Computed values

| crystal | space group | functional | remark | formation energy [eV per atom] |
|---|---|---|---|---|
| Cs$_{2}$CdO$_{2}$ | I4/mmm, No. 139 | mBEEF | - | -1.25 |
| In$_{4}$Al$_{2}$As$_{3}$Sb$_{3}$ | P3m1, No. 156 | HSE06 | doubtful: it includes the strain energy of another functional's geometry | -0.31 |
| LaYCu$_{2}$O$_{2}$Te$_{2}$ | P4mm, No. 99 | HSE06 | - | -2.04 |
| Ti5NbC3N3 | P3m1 | r²SCAN+SOC | - | -1.44 |
| Mo$_{4}$Al$_{3}$Pt | Fmm2, No. 42 | r2SCAN | - | -0.25 |
| SrAl$_{2}$Te$_{4}$ | Cccm, No. 66 | PBEsol | - | -0.82 |
| Hf2TaN2 | R3m | LDA | doubtful: it includes the strain energy of another functional's geometry | -1.43 |
| Na$_{2}$MgC$_{2}$O$_{6}$ | R$\bar{3}$, No. 148 | r2SCAN | - | -2.08 |
| Al2InGa2As5 | Cm | PBEsol | - | -0.33 |
| ordered GaP$_{0.6}$Sb$_{0.4}$ | R3m, No. 160 | PET-OMAD-S (machine-learned potential) | - | -0.22 |
| Zr$_{2}$MoAu | Fm$\bar{3}$m, No. 225 | PBEsol | - | -0.28 |
| Hf4ZrRh | P4/mmm | r²SCAN+SOC | - | -0.29 |
| Al6AsN5 | P31m | PBEsol | - | -1.15 |
| NaGeH3 | R3m | HSE06 | - | -0.01 |
| ordered Zr$_{0.25}$Ti$_{0.75}$Te$_{2}$ | R$\bar{3}$m, No. 166 | r²SCAN+D3(BJ) | - | -0.86 |
| Ca$_{2}$Cu$_{4}$Se$_{3}$S | Cm, No. 8 | r²SCAN-L | doubtful: it includes the strain energy of another functional's geometry | -0.94 |
| TaIrAu | Imm2 | r²SCAN+rVV10 | doubtful: it includes the strain energy of another functional's geometry | -0.38 |
| BiSbSeTe$_{2}$ | P2/m, No. 10 | rVV10 | - | -0.24 |
| K2CaGeO4 | I-4 | vdW-DF-C09 | - | -2.23 |
| Cd$_{4}$SSe$_{2}$Te | R3m, No. 160 | HSE06 | doubtful: it includes the strain energy of another functional's geometry | -0.54 |
| Ag$_{2}$CuSn | P4/mmm, No. 123 | PET-OMat-S (machine-learned potential) | - | 0.06 |
| SrZn$_{2}$GeSi | I4mm, No. 107 | r²SCAN+D3(BJ) | doubtful: it includes the strain energy of another functional's geometry | -0.40 |
| SrIrPdGa$_{2}$ | I$\bar{4}$m2, No. 119 | SOGGA | - | -0.59 |
| Pb$_{5}$C$_{2}$Ge$_{2}$Sn | R3m, No. 160 | HSE06 | - | 0.91 |